formula	case	theory	remark	result
Si(111), with one F on each top Si atom	etch step (*Si)SiF3 + Br(g) → *Si• + SiBrF3(g) (Br• breaking the last Si-Si back bond; once the site has reacted with 2 F2), 1.15 nm² cell	RPBE//r2SCAN+rVV10	not checked against measurements; an adsorbed atom starts beneath the surface; without the halogen atom's spin-orbit coupling	pre-reaction adsorption energy, negative for a bound state 0.06 eV; energy change of reaction, separated reactants to products after desorption -2.86 eV; final-state energy before desorption, relative to the separated reactants -2.56 eV
hydroxylated wurtzite ZnO(0001) surface with a bridging OH density of 5.6 nm⁻²	reaction O-Sn(OMe)3* + H2O → O-Sn(OH)(OMe)2* + MeOH (co-reactant's ligand exchange; following O-H* + Sn(OMe)4 → O-Sn(OMe)3* + MeOH; the grafted Sn is bonded to one O and one OH of the surface), 1.08 nm² supercell	RPBE//r2SCAN+rVV10	not checked against measurements; the polar slab has an unscreened field	adsorption energy prior to reaction, negative for binding -0.50 eV; energy change on going from the separated reactants to the separated products -0.15 eV; product-complex energy relative to the separated reactants (products adsorbed, not yet desorbed) -0.14 eV; desorption energy of the gaseous product -0.01 eV
bixbyite In2O3(111) with a bridging hydroxyl coverage of 3.4 OH/nm²	reaction O-H* + InEt2(hmds) → O-InEt2* + SiMe3(NHSiMe3) (first ligand exchange; hmds = bis(trimethylsilyl)amido), 1.78 nm² supercell	HSE06-D3(BJ)//r2SCAN+rVV10	not checked against measurements	adsorption energy prior to reaction, negative for binding -2.24 eV; energy change on going from the separated reactants to the separated products -0.14 eV; E_rxn at the most stable site found (separated products vs. separated reactants) -1.51 eV; product-complex energy relative to the separated reactants (products adsorbed, not yet desorbed) -2.09 eV; desorption energy of the gaseous product 1.95 eV
hydroxylated rutile SnO2(110) with 4.7 terminal and 4.7 bridging OH groups per nm²	reaction O-H* + Sn(iPr)(NMe2)3 → O-Sn(iPr)(NMe2)2* + HNMe2 (first ligand exchange), 1.29 nm² supercell	rev-vdW-DF2//r2SCAN+rVV10	not checked against measurements; sensitive to the slab's thickness	adsorption energy prior to reaction, negative for binding -1.07 eV; E_rxn at the most stable site found (separated products vs. separated reactants) -1.10 eV
β-Si3N4(10-10) with a mixed termination of 4.5 NH2 nm⁻² and 4.5 NH nm⁻²	etch step (*N)3SiF + HF(g) → (*N)2SiF2 + *NH (HF breaking the Si-N back bond, with a neighbouring group of the surface as the proton's relay), cell area 1.32 nm²	r2SCAN+rVV10	not checked against measurements	pre-reaction adsorption energy (negative = favorable) -0.95 eV; reaction energy ΔE_r (product relative to isolated reactants) -0.45 eV; ΔE_rxn (separated reactants → product, best site found) -0.69 eV
bare α-Al2O3(1-102)	etch step CF3I(g) → CF3 (on 1 Al and 1 O) + I (on 2 Al) (CF3I breaking its C-I bond), 1.22 nm² cell	rev-vdW-DF2//r2SCAN+rVV10	not checked against measurements	pre-reaction adsorption energy (negative = favorable) -0.63 eV; reaction energy ΔE_r (product relative to isolated reactants) -1.75 eV
α-cristobalite SiO2(101) with a surface NH2 density of 4.9 nm⁻²	etch step (*O)3Si(NH2) + H2O(g) → (*O)3Si(OH) + NH3(g) (H2O replacing NH2), cell area 1.63 nm²	HSE06-D3(BJ)//r2SCAN+rVV10 with a CCSD(T) cluster correction	not checked against measurements; the surface is metastable, as it has a lower form	pre-reaction adsorption energy (negative = favorable) -0.50 eV; ΣE(isolated products) − ΣE(isolated reactants) -0.35 eV; adsorbed product complex energy with respect to the isolated reactants -0.61 eV
fluorinated β-Ga2O3(010) with 11.6 F/nm²	ligand transfer F* + CH3OH → OCH3* + HF, which hands OCH3 to a top Ga atom (originally bonded to 3 F and 2 O), 1.37 nm² supercell	rev-vdW-DF2//r2SCAN+rVV10	not checked against measurements; the surface is metastable, as it has a lower form	pre-reaction adsorption energy, negative for a bound state -1.60 eV; energy change of reaction, separated reactants to products after desorption -0.23 eV; final-state energy before desorption, relative to the separated reactants -1.27 eV; product desorption energy 1.04 eV
clean InAs (111)B substrate with the (2×2) surface structure	reaction SiH4(g) → SiH3* + H* (dissociative adsorption) at two atoms of one trimer (bare As and bare As), 1.92 nm² supercell	rev-vdW-DF2//r2SCAN+rVV10	not checked against measurements	adsorption energy prior to reaction, negative for binding -0.26 eV
2×2 adatom structure of clean Ge(111)	reaction Si4H10(g) → Si2H5* + Si2H5* (dissociative adsorption; Si2H5 goes to the Ge rest atom and Si2H5 to the Ge adatom) at an adatom and the nearest rest atom (bare Ge and bare Ge), 1.66 nm² supercell	rev-vdW-DF2//r2SCAN+rVV10	not checked against measurements	adsorption energy prior to reaction, negative for binding -0.56 eV; ΔE_rxn from the separated reactants to the product -1.21 eV
diamond(100)-(2×1), with one H on each dimer atom	etch step (*C)2(*CH)CH + HF(g) → (*C)2(*CH)CF + H2(g) (HF replacing H), 1.01 nm² cell	RPBE//r2SCAN+rVV10	not checked against measurements	pre-reaction adsorption energy (negative = favorable) 0.03 eV; ΣE(isolated products) − ΣE(isolated reactants) 0.82 eV; adsorbed product complex energy with respect to the isolated reactants 0.82 eV; desorption energy of the gas-phase product 0.00 eV
bare a-HfO2	etch step COF2(g) → COF (on 1 Hf and 1 O) + F (on 2 Hf), with the surface's O-Hf formed, and Hf-O and O-Hf parted (COF2 breaking its C-F bond), 1.19 nm² supercell	rev-vdW-DF2//r2SCAN+rVV10	not checked against measurements; one patch of a glass that a learned potential made	pre-reaction adsorption energy, negative for a bound state -0.91 eV; ΔE from the separated reactants to the product -2.61 eV
adsorbate-free Co(0001)	reaction W(CO)6 → W(CO)5* + CO* (dissociative adsorption), 0.84 nm² supercell	r2SCAN+rVV10	not checked against measurements	adsorption energy prior to reaction, negative for binding -2.64 eV; ΔE_rxn from the separated reactants to the product -2.85 eV; reaction energy ΔE, separated reactants → product, at the most favorable site found -3.01 eV
clean InN(11-20)	reaction AlCl3(g) → AlCl2* + Cl* (dissociative adsorption; AlCl2 goes to the In atom and Cl to the N atom) at two bonded surface atoms (bare In and bare N), 1.40 nm² cell	HSE06-D3(BJ)//r2SCAN+rVV10	not checked against measurements	adsorption energy prior to reaction, negative for binding -4.12 eV; ΔE_rxn from the separated reactants to the product -1.19 eV
4H-SiC(0001):H, one H atom per outermost Si	reaction Si-H* + WF6 → Si-WF5* + HF (ligand exchange on a hydrogen-ended surface), cell area 0.98 nm²	rev-vdW-DF2//r2SCAN+rVV10	not checked against measurements; on the hexagonally stacked one of this polytype's two terraces	adsorption energy prior to reaction (negative values indicate binding) -0.19 eV; final-state energy with the by-product desorbed, referenced to the isolated reactants 2.22 eV; reaction energy ΔE from non-interacting reactants to adsorbed products, desorption not included 2.37 eV; desorption energy of the gas-phase product -0.15 eV
Si0.5Ge0.5(100)-(2×1), with one Cl on each dimer atom	etch step (*Si)SiCl3 + HCl(g) → *SiH + SiCl4(g) (HCl breaking the last Si-Si back bond; once the site has reacted with 2 HCl), at the Si that starts bonded to Cl at 2.04, Cl at 2.04, Cl at 2.04 and Si at 2.38 Å, whose 2.38 Å bond breaks, 1.22 nm² cell	HSE06-D3(BJ)//r2SCAN+rVV10	not checked against measurements; includes the strain of a crowded layer; one random arrangement of the alloy	pre-reaction adsorption energy (negative = favorable) -0.18 eV